Calculated properties

At the GGA-PBEsol level, SnNi2Ti (space group Fm-3m) (at 8 GPa) shows a B0 of 210 GPa.

At the GGA-PBEsol level, SrGaSiH (space group P3m1) shows a B0 of 55 GPa.

According to GGA-PBEsol, half-Heusler NiMgSb (space group F-43m) has a B0 of 93 GPa.

According to PET-OMAD-S (machine-learned potential), antiperovskite Sc3BPb has a B0 of 80 GPa.

According to GGA-PBEsol, hexagonal-diamond Ge (space group P63/mmc) has a B0 of 65 GPa. As measured, Ge (diamond, Fd-3m) has a bulk modulus of 75 GPa (300 K).

At the GGA-PBEsol level, GaAg2Au (space group P-6m2) shows a B0 of 121 GPa.

At the GGA-PBEsol level, NaInSe2 (space group R-3m) (+3.6% biaxial strain in the (0001) plane) shows a B0 of 33 GPa.

At the GGA-PBE level, B1 BaO shows a B0 of 70 GPa. Experimentally, it has a bulk modulus of 70.7 GPa (298 K, adiabatic).

According to GGA-PBEsol, ZnMg3O4 (space group Pm-3m) (-1% biaxial strain in the (001) plane) has a B0 of 174 GPa.

According to GGA-PBEsol, PbMg3S4 (space group Pm-3m) has a B0 of 70 GPa.

According to PET-OMAD-S (machine-learned potential), rock-salt ScSb (space group Fm-3m) (at 4.5 GPa) has a B0 of 86 GPa. Measurements on ScSb (Fm-3m) at ambient pressure find a bulk modulus of 58 GPa.

According to GGA-PBEsol, HfNb2CN2 (space group P-3m1) has a B0 of 298 GPa.

According to PW91, ZrW3N4 (space group Pm-3m) has a B0 of 325 GPa.

At the DFT-LDA level, RbCs2I3 (space group P-3m1) shows a B0 of 17 GPa.

According to GGA-PBEsol, Ba2NH (space group R-3m) has a B0 of 37 GPa.

According to PET-OMAD-S (machine-learned potential), β-Y2Si2O7 (space group C2/m) has a B0 of 141 GPa. In the lab, Y2Si2O7 (γ, P21/c) shows a bulk modulus of 112 GPa (ceramic).